Compound & Space group & Case & Functional & Remark & Result \\
\hline
Ru2PdNi3GeSi2 & Amm2 & - & PBEsol & - & atomic volume 12 Å³/atom \\
Pd3Bi3Sb & R-3 & As substituting for Bi, 1 in 12 & PET-OMat-S (machine-learned potential) & - & substitution energy E_sub 0.2 eV \\
PbO & P63mc & sheet, 2 layers & HISS & - & electron band mass 0.57 m_0 \\
K2NaRhF6 & Fm-3m & - & HSE06 & - & calculated lowest direct bandgap 4.574 eV \\
GaAl4AsSb4(11-20) surface & R3m & 8.6 Å thick film & r²SCAN+D3(BJ) & - & ionisation energy 5.1 eV \\
InAl4As3Sb2(010) surface & Cm & 4.2 Å thick film & MS-B86bl & - & ionisation energy 5.3 eV \\
Sc2InAlC & P4/mmm & Ga substituting for In, 1 in 6 & r²SCAN & - & density of electronic states g(E) within roughly 0.4 eV on either side of the Fermi level 0.232 states/eV per atom \\
AlB4N5 & Imm2 & neutral point defect V_{Al}, 50-atom simulation cell, with respect to the elemental phases & SevenNet-0+D3(BJ) (machine-learned potential) & - & defect formation enthalpy ΔH_f 5.5 eV \\
Sr2CuO3 & Immm & vanadium substituting for strontium, 1 of 10 replaced & vdW-DF-C09 & doubtful: it includes the strain energy of another functional's geometry & substitution energy E_sub 1.8 eV \\
Hf2Nb2TiC5 & R3m & point defect Ta_{Ti}, 1 of 4 replaced & r²SCAN & - & density of electronic states g(E) within roughly 0.4 eV on either side of the Fermi level 0.272 states/eV per atom \\
Ti2W & P2_1/m & - & r²SCAN & - & density of electronic states g(E) within roughly 0.2 eV on either side of the Fermi level 1.300 states/eV per atom \\
Pb3CdSeTe3(010) surface & Cm & 11.0 Å thick film & HSE06 & - & calculated VBM–CBM gap 1.0 eV \\
A15 Nb3Ge & Pm-3n & point defect Re_{Nb}, 1 of 24 replaced & SCAN+rVV10 & doubtful: it includes the strain energy of another functional's geometry & substitution energy E_sub -0.2 eV \\
SrCa2N2 & P-3m1 & - & PBEsol & - & atomic volume 18 Å³/atom \\
ordered Hf0.375Ti0.625Si & Pm & point defect Ga_{Si} (site 4 of 8), 1 of 16 replaced & PBEsol & - & density of electronic states g(E) within roughly 0.4 eV on either side of the Fermi level 0.384 states/eV per atom \\
CsRbLa2O4(11-20) surface & P-6m2 & 9.3 Å thick film & LDA & - & ionisation energy 2.7 eV \\